AsNaO₄Sr [P6₁, #169] | diffusion Monte Carlo on cohesion (with LDA's fixed nodes) | diffusion Monte Carlo cohesive energy: 4.67 eV per atom
CaO₄Sr [C2, #5] | hybrid DFT (HSE06) | calculated smallest direct gap: 5.63 eV
BiIn₂P [I4̄2d, #122] | r2SCAN+rVV10 | bulk modulus B: 51 GPa
MnO₆RbWY [P2₁, #4] | r2SCAN+U | shear elastic modulus: 36 GPa | Young's modulus: 92 GPa
C₄Ti₃V [Pm3̄m, #221] | DFT (r2SCAN) | cell volume per atom: 9.8 Å³/atom
AsInSe [Pbam, #55] | DD-RSH-CAM with spin-orbit coupling | calculated band gap: 1.59 eV
Sr5Ag2O8 [I4/mmm] | hybrid DFT (HSE06) | calculated band gap: 2.32 eV
Mg4PtCu [I422], compare: mixture | DFT (LDA) | volume in the local-density approximation: 17.39 Å³/atom | LDA formation energy: -0.421 eV per atom
Ba₅O₁₄V₅ [P3̄m1, #164] | DFT (r2SCAN) | maximum on-site magnetic moment: 1.66 μ_B | Js: 0.03 T | ferromagnetic stabilization energy relative to the lowest competing magnetic order: -4 meV per magnetic atom
BiMg₂N [Imma, #74] | hybrid DFT (HSE06) | calculated band gap: 0.00 eV
In₂K₂O₆Sn [Cmcm, #63] | DFT (r2SCAN) | cell volume per atom: 15.5 Å³/atom
Mn₂Sn [P6₃/mmc, #194] | DFT (r2SCAN) | mass density: 7.13 g/cm³ | signed distance to the hull of all other phases (positive above): 45 meV per atom | E_coh: 3.25 eV per atom | DOS(EF): 0.51 per eV per atom
BaPt2As2 [I4/mmm] | DFT (r2SCAN) | mass density: 10.71 g/cm³ | signed distance to the hull of all other phases (positive above): 54 meV per atom | E_coh: 4.69 eV per atom | DOS(EF): 0.40 per eV per atom
YPd3S4 [Pm-3n] | PBEsol+DMFT at 600 K with a fixed double counting | magnetic-ion contribution to the states at the poorer edge of the DMFT gap (0 if there is no gap or a wide band sets it): 0.00 %
CoMn(110) surface [Pm3̄m, #221] | DFT (r2SCAN) | workfunction: 4.35 eV
Ga₂O₄V [Imma, #74] | r2SCAN+U | shear elastic modulus: 83 GPa | Young's modulus: 220 GPa